{"compound": "VTaCS2", "space_group": "Pnma", "method": "r2SCAN", "remark": "the magnetic order is undecided", "maximum local moment m_max [μ_B]": 0.21, "μ_0M [T]": 0.00, "unsigned degree of spin polarisation at E_F [%]": 0.00, "lowest energy among non-FM spin configurations, referenced to FM [meV per magnetic atom]": -1}
{"compound": "CuBaOSe", "space_group": "Cmme", "method": "r2SCAN", "remark": "the magnetic order is undecided", "maximum local moment m_max [μ_B]": 0.45, "μ_0M [T]": 0.06, "unsigned degree of spin polarisation at E_F [%]": 16, "lowest energy among non-FM spin configurations, referenced to FM [meV per magnetic atom]": 3}
{"compound": "Ti3CuS6", "space_group": "R-3", "method": "HSE06", "maximum local moment m_max [μ_B]": 0.13, "μ_0M [T]": 0.03}
{"compound": "Fe4CrTa3Sb4", "space_group": "P-43m", "method": "r2SCAN", "maximum local moment m_max [μ_B]": 2.91, "μ_0M [T]": 0.06, "unsigned degree of spin polarisation at E_F [%]": 100, "lowest energy among non-FM spin configurations, referenced to FM [meV per magnetic atom]": 12}